{"formula": "ferroelectric orthorhombic hafnium oxide", "case": "(Y_Hf + V_O) complex, charge state 0, total spin 1/2, O site with CN = 3 (avg. O–Hf 2.10 Å), point group ≈ C1", "xc": "r²SCAN on HSE06 geometries", "remark": "the electron may be partly the host's own", "total spin population on the Hf atoms [electrons]": 0.44, "total spin population on the O atoms [electrons]": 0.36, "total spin population on the Y atoms [electrons]": 0.20}
{"formula": "reaction H2* → 2 H* on Ru(10-15) precovered with 1.8 dmpd per nm²", "case": "1.69 nm² cell, dmpd: 2,4-dimethylpentadienyl", "xc": "optB88-vdW//rev-vdW-DF2", "remark": "the same calculation in rev-vdW-DF2 missed its lab check on clean surfaces' barriers", "reverse activation energy relative to the separately adsorbed products [eV]": 0.87}
{"formula": "capacitor at V = 0 (film: wurtzite Zn0.67Mg0.33O (0001), both electrodes: HfN (111) with N termination)", "case": "8 cation layers thick, ordered alloy with zigzag minority-cation chains, rocksalt HfN strained to match the film, abrupt interfaces, single domain, layers numbered from the interface the polarization points away from", "xc": "r²SCAN+rVV10", "remark": "not checked against measurements; an electrode reconstructed", "out-of-plane polar cation–anion displacement δ_z in cation plane 1 [Å]": 0.57, "out-of-plane polar cation–anion displacement δ_z in cation plane 2 [Å]": 0.59, "out-of-plane polar cation–anion displacement δ_z in cation plane 3 [Å]": 0.59, "out-of-plane polar cation–anion displacement δ_z in cation plane 4 [Å]": 0.59, "out-of-plane polar cation–anion displacement δ_z in cation plane 5 [Å]": 0.59, "out-of-plane polar cation–anion displacement δ_z in cation plane 6 [Å]": 0.59}
{"formula": "amorphous In-Ga-Zn oxide (In:Ga:Zn = 3:1:2)", "case": "12 O atoms (those within 4 Å of the defect) at interstitial H (charge -1; as H on metal; nearest metals Ga at 1.7 Å, In at 1.9 Å, In at 2.3 Å, Zn at 3.2 Å and Ga at 3.5 Å)", "xc": "r2SCAN meta-GGA", "remark": "not checked against measurements; a learned potential made the glass; usually not the lowest form at this charge; without the cell's charged background, about 0.2 eV higher per unit of positive charge", "average initial-state O 1s core-level binding energy shift relative to the same atoms in the defect-free structure [eV]": -0.10}
{"formula": "amorphous indium gallium zinc oxide with an atomic ratio of In:Ga:Zn = 4:1:1", "case": "10 non-hydroxyl O atoms (those within 4 Å of the defect) at interstitial H (charge -1; as a hydroxyl; nearest metals In at 2.6 Å, In at 2.6 Å, In at 2.7 Å, Ga at 3.1 Å and In at 3.1 Å)", "xc": "r2SCAN meta-GGA", "remark": "not checked against measurements; a learned potential made the glass; metals trap two of the electrons, and in HSE06 such forms are almost never as stable as charge +1; includes a lasting rearrangement of the glass; without the cell's charged background, about 0.2 eV higher per unit of positive charge", "average initial-state O 1s core-level binding energy shift relative to the same atoms in the defect-free structure [eV]": -0.04}
{"formula": "Al(CH3)ClF on Al-terminated D0₂₃-ZrAl3(110)", "xc": "r²SCAN+rVV10//rev-vdW-DF2", "remark": "the same calculation in rev-vdW-DF2 missed its lab check on binding energies", "harmonic-oscillator adsorption free energy at 10 Pa, 200 °C [eV]": -0.85, "harmonic-oscillator adsorption free energy at 10 Pa, 300 °C [eV]": -0.58, "harmonic-oscillator adsorption free energy at 10 Pa, 400 °C [eV]": -0.32}
{"formula": "Zn-Si co-doped wurtzite GaN with 16.7% Zn and 16.7% Si on the cation sites", "case": "(0001) epitaxial film, 0% biaxial strain, alloy modeled by one Ga32Zn8Si8N48 SQS, polarization reversal of 48 formula units along the lowest path found without constraints", "xc": "DFT (PBEsol)", "remark": "not checked against measurements", "energy barrier to polarisation reversal, ΔE_b [meV per formula unit]": 107.4}
{"formula": "wurtzite AlN", "sg": "P63mc", "case": "B on Al's site next to S on N's site, charge +1, atom: Al with 3 N at 1.85 Å and 1 S at 2.26 Å, 2.3 Å from the defect", "xc": "HSE06 ΔSCF on r²SCAN geometries", "remark": "such values missed their lab check, which had only other elements", "E_B(Al 2p) − E_B(Al 2p, perfect crystal) [eV]": 0.63}
{"formula": "oxygen vacancy with an added fluorine atom near the interface of amorphous Al2O3 deposited on β-Ga2O3(-201)", "case": "1.4 Å deep in a-Al2O3, measured from interface 1", "xc": "r2SCAN meta-GGA", "remark": "one site in one model; not checked against measurements", "binding energy (positive if bound) relative to interstitial F 5.2 Å into the amorphous Al2O3 (Fermi level at the CBM of β-Ga2O3) [eV]": 3.71}
{"formula": "amorphous SiO2 of low density", "case": "reaction Si-O + H2 → Si-H + H-O of one molecule with one Si-O bond, at one 1.64 Å bond picked for a low product, with the attacked Si bonded to 4 O, and the leaving O to 2 Si at an angle of 134° to the bond, with the molecule beside it, before it reacts", "xc": "r²SCAN+rVV10", "remark": "the glass is a bond-switching model", "net Bader charge of the silicon atom under attack [e]": 3.27, "leaving O Bader charge [e]": -1.63, "AIM charge on the attacking hydrogen atom from the reactant molecule [e]": -0.01, "AIM charge on the hydrogen atom being transferred [e]": 0.01}
{"formula": "bare Co(0001) slab", "case": "surface Co atom (bonded to 9 Co, and to Al of the adsorbate; level with the adsorbate-free surface's top heavy atom; one of 3 alike) beside reacted AlHMe2 (split into CH3Al (on Co), H (on Co) and CH3 (on Co)), at a coverage of 1.19/nm²", "xc": "RPBE ΔSCF on r²SCAN+rVV10 geometries", "remark": "its lab check passed, but had no case like this; other products may be lower; about the mean of a spin-split line", "E_B(Co 2p3/2) − E_B(substrate Co 2p3/2) [eV]": -0.10}
{"formula": "amorphous In-Ga-Zn oxide (In:Ga:Zn = 1:2:1)", "case": "O atom (neighbours Ga at 1.92 Å (which has 5 O), Zn at 1.96 Å (4 O), Zn at 2.08 Å (4 O), In at 2.11 Å (6 O)), defect-free, quenched sample 8, rearranged to a lower form, 1 eV broadening, energy scale calibrated to ZnO's measured peak", "xc": "r²SCAN with a full core hole", "remark": "not checked against measurements; a learned potential made the glass", "X-ray absorption cross-section σ at O K-edge peak 1 of 2 [Mb]": 1.28, "O K-edge XAS intensity at the top of peak 2 of 2 (as a cross section) [Mb]": 0.80}
{"formula": "the reaction Si2Cl6* → SiCl2SiCl3* + Cl* on Si-terminated NbSi2(10-12) precovered with 7.8 Cl per nm²", "case": "1.53 nm² cell", "xc": "optB88-vdW//rev-vdW-DF2", "remark": "the same calculation in rev-vdW-DF2 missed its lab check on clean surfaces' barriers; the surface itself rearranges; the layer rearranges into a lower form than its reference; counts from the reactant's rearranged layer; only an estimate, as no saddle converged", "energy barrier for the surface reaction from the adsorbed initial state [eV]": 2.23}
{"formula": "cubic gallium aluminum phosphide (Ga3AlP4)", "sg": "P-43m", "case": "point defect Hf_Al, ordered alloy, elemental reference states for all atomic chemical potentials", "xc": "rev-vdW-DF2 with HSE06 band edges", "remark": "not checked against measurements", "midgap formation energy [eV]": 1.29, "defect charge state q (E_F at midgap) [e]": 1}
{"formula": "a Si vacancy with added 2 H near the interface of SiO2 on Si0.75Ge0.25(001) strained to Si", "case": "0.9 Å into the Si0.75Ge0.25 from interface 1", "xc": "HSE06 hybrid DFT", "remark": "one site in one model; one charge is only metastable; includes a wider rearrangement of the stack; this method missed its lab check", "trap energy E_T − E_V for the +1/0 transition, with respect to the Si0.75Ge0.25 valence band [eV]": -1.32}
{"formula": "amorphous Ga-Zn-O with Ga:Zn = 2:1", "case": "O atom (neighbours Ga at 1.84 Å (which has 4 O), Ga at 1.85 Å (4 O), Ga at 2.00 Å (5 O)), defect-free, melt-quenched sample 8, broadened by 1 eV, energy scale aligned to the experimental peak of ZnO", "xc": "r²SCAN with a full core hole", "remark": "such values missed their lab check; a learned potential made the glass", "O K-edge onset energy (σ = 0.25 Mb) [eV]": 532.91, "spectral centroid E_c of the oxygen K-edge absorption in the range 528 to 548 eV [eV]": 538.89, "O K-edge NEXAFS peak position (1st of 3) [eV]": 534.8, "position of the 2nd of 3 oxygen K-edge absorption peaks [eV]": 538.6, "O K-edge XAS peak energy E_peak (3rd of 3) [eV]": 547.2}